Simulation summary

With HSE06, we obtain for substitutional Ni in c-Si (charge -1, spin 1/2, about Cs symmetry, nucleus: Ni with 4 Si at 2.23 to 2.27 Å, part of the defect and with the most spin) (remark: transition-metal guests' couplings missed their lab check; not the lowest state that a search found; the ground state is unsure; much of the isotropic part may be the PAW potential's error; the orbital term is left out, and may be large) a smallest-magnitude principal value of the ⁶¹Ni hyperfine tensor of 11.6 MHz, an intermediate-magnitude principal value of the ⁶¹Ni hyperfine tensor of -33.5 MHz, a ⁶¹Ni principal hyperfine coupling constant (largest in magnitude) of 94.3 MHz and a core-polarization component of the isotropic ⁶¹Ni HFCC of 45.1 MHz.